Computed values

r2SCAN+rVV10 run on H-terminated GaN(0001), reaction H* + H* → H2(g) (recombinative desorption) at two neighbouring top atoms (Sc-H and Ga-H), H on three top atoms in four, 1.05 nm² cell finished: ZPE contribution to the activation energy = -0.05 eV, zero-point vibrational contribution to the energy of reaction to the separated products = -0.08 eV
HSE06 on r2SCAN geometries run on non-crystalline In–Ga–Zn oxide with [In]:[Ga]:[Zn] = 5:1:6, Zn atom (with a share of the trapped electrons; neighbours O at 1.93, 2.08 and 2.13 Å; nearest metal Zn at 2.46 Å; 1.64 Å from the defect) at an O vacancy holding one H (charge -1; as H on metal; the missing O was bonded to 1 In and 3 Zn; nearest metals Zn at 1.6 Å, Zn at 1.8 Å, In at 2.0 Å, Zn at 2.2 Å and Zn at 3.1 Å) (remark: such values missed their lab check; a learned potential made the glass; it may ionize in a larger cell; metals trap two of the electrons, and in HSE06 such forms are almost never as stable as charge +1) finished: zinc-67 quadrupolar coupling C_Q = -18.0 MHz, electric-field-gradient (EFG) asymmetry η = 0.81